Compound	Space group	Case	Functional	Lowest optical phonon at the zone centre (negative if imaginary) [cm⁻¹]
AuAlTe2	P-3m1	-	DFT-r2SCAN	48.10
CdZnSeTe	Pmm2	-2% biaxial strain in the (001) plane	Stillinger-Weber (force field)	97.15
rhombohedral MgBeSe₂	R3̄m, #166	-	DFT-PBEsol	79.51
trigonal Ga₂SbAs	P3m1, #156	-	PBE+D3(BJ)	40.44
tetragonal PtAu	P4/mmm, #123	biaxially strained by +0.5% in the (110) plane	DFT-PBE	85.23
alpha-lithium nitride	-	biaxially strained by +1% in the (0001) plane	PET-OMAD-S+D3(BJ) (machine-learned potential)	-73.24
half-Heusler hafnium nickel tin	F4̄3m, #216	-4.5% uniaxial deformation along [111]	DFT-r2SCAN	176.5
trigonal WVN₂	P3̄m1, #164	-	SevenNet-0 (machine-learned potential)	25.00